Simulation summary

[HSE] KTlBa2Br6 [R3]: lowest optical phonon at the zone centre (negative if imaginary) = 34.64 cm⁻¹
[HSE] rhombohedral ordered AlP0.8Sb0.2 [R3m]: computed band gap = 0.54 eV
[r²SCAN] trigonal Ba1 Ca2 O2 Sr1 Te2 [P3m1], under biaxial strain of +2.4% in the (0001) plane: lattice constant a = 4.546 Å, lattice constant c = 13.55 Å, density = 4.057 g/cm³, mean distance to the nearest neighbour = 2.490 Å, shortest distance from Te to its first shell of neighbours = 3.006 Å, longest distance from Te to its first shell of neighbours = 3.008 Å
[GGA-PBEsol] tetragonal Cu1 Mo1 Ni2 [P4/mmm]: elastic constant C33 = 256.3 GPa, elastic constant C44 = 144.6 GPa, Drude plasma energy (mean over directions) = 5.674 eV, Drude plasma energy (in the basal plane) = 5.830 eV, Drude plasma energy (along c) = 5.348 eV, resistivity times mean free path, ρλ (mean over directions) = 8.570 10⁻¹⁶ Ω m²
[r²SCAN] orthorhombic Sn5 Zn1 [Cmmm] (remark: doubtful: it relaxed to a cell whose proportions differ from the given one's by over 8%): density of states within about 0.2 eV of the Fermi level = 0.473 states/eV per atom
[optB86b-vdW+U] tetragonal Ba2 O4 V1 [I4/mmm], under biaxial strain of +2% in the (100) plane: net magnetic moment = 0.14 μB/atom
[GGA-PBEsol] GeSi6C [P3m1]: lowest optical phonon at the zone centre (negative if imaginary) = 62.16 cm⁻¹
[sX-LDA] tetragonal Al1 F5 Na2 [P4/mmm]: mean electron effective mass = 0.61 m_e
[WC] cubic Ba2 Mg1 O6 Sb1 [Fm-3m] (remark: doubtful: it includes the strain energy of another functional's geometry): formation energy = -2.32 eV/atom
[DFT-LDA] trigonal Ge4 Si1 Sn7 [P3m1]: formation energy = 0.09 eV/atom
[r²SCAN+D4] rhombohedral Ag3 Au1 S2 [R32]: computed smallest direct gap = 1.787 eV
[PET-OMat-S (machine-learned potential)] orthorhombic Ge2 La2 Nb1 Zr1 [Immm]: shear modulus (Hill average) = 12.38 GPa, Young's modulus (Hill average) = 34.65 GPa, Poisson's ratio (Hill average) = 0.400, longitudinal speed of sound in a polycrystal = 3.301 km/s, transverse speed of sound in a polycrystal = 1.350 km/s, elastic Debye temperature = 156.1 K